Simulation summary

r²SCAN gives LaGa4 in I4/mmm a La-site Vzz of 2.01 ×10²¹ V/m², an asymmetry parameter η of the La EFG tensor of 0.00, a size of the La NMR quadrupolar coupling CQ of 10.0 MHz and a highest La NQR frequency of 2.15 MHz. HSE gives Ag4ZrF10 in I4/m a theoretical minimum direct energy gap of 0.51 eV. r²SCAN predicts that Mg3AgZn8 in R3m has a D(EF) of 0.22 per eV per atom. r²SCAN gives TiRu6Si5 in Cmmm a shortest Ru–Si bond length of 2.50 Å and a shortest Ti–Ru bond length of 2.57 Å. r²SCAN gives ScMg2Pt in F-43m a ħω_p of 4.29 eV, an rms Fermi velocity ⟨v_F²⟩^(1/2) of 4.35 ×10⁵ m/s and an interconnect figure of merit ρλ of 12.1 ×10⁻¹⁶ Ω m². r²SCAN predicts that Sr2ZnRhO6 in R-3 has a formation energy per atom of -1.90 eV atom⁻¹. r²SCAN gives Sr2Ca6Pt in Fm-3m an average volume per atom of 41.8 Å³/atom. r²SCAN predicts that ordered In0.75Ga0.25 in Imm2 has an interband ε2 at 0.5 eV of 160, an interband ε2 at 0.75 eV of 144, an interband ε2 at 1 eV of 80, an interband ε2 at 1.25 eV of 51, an interband ε2 at 1.5 eV of 31 and an interband ε2 at 2 eV of 12. r²SCAN gives Ti2IrPd2PtAl2 in P-4m2 a Ti 3d orbital occupancy per atom of 2.8, a centroid of the occupied Ti 3d PDOS (EF = 0) of -2.87 eV, an Ir 5d orbital occupancy per atom of 8.1, a centroid of the occupied Ir 5d PDOS (EF = 0) of -3.56 eV, a Pd 4d orbital occupancy per atom of 9.3 and a centroid of the occupied Pd 4d PDOS (EF = 0) of -4.04 eV. r²SCAN gives Au4Sb in I4/m an interband ε2 at 0.5 eV of 79, an interband ε2 at 0.75 eV of 68, an interband ε2 at 1 eV of 60, an interband ε2 at 1.25 eV of 49, an interband ε2 at 1.5 eV of 37 and an interband ε2 at 2 eV of 23. r²SCAN predicts that Pd3Cu4Au in P4/mmm has a D(EF) of 0.25 per eV per atom. r²SCAN gives KBrF4 in I4/mcm a G of 8.7 GPa, a modulus of elasticity of 23.4 GPa, a negative ratio of transverse to axial strain of 0.34, a density ρ of 3.08 g/cm³, a bulk modulus B of 24.3 GPa and a universal elastic anisotropy index of 0.81.